DFT results

With r2SCAN meta-GGA, we obtain for TlThVTe<sub>5</sub> [#51] a ΔH<sub>f</sub> of -0.78 eV per atom.